First-principles data

| formula | space group | system | functional | minimum optical phonon frequency ω_min at the Γ point (imaginary modes negative) [cm⁻¹] |
|---|---|---|---|---|
| CrB-type YSi | Cmcm | +3% biaxial strain in the (100) plane | LDA | 148.9 |
| MoBr6 (molybdenum bromide) | R-3, rhombohedral | at 2 GPa | r²SCAN+rVV10 | 62.72 |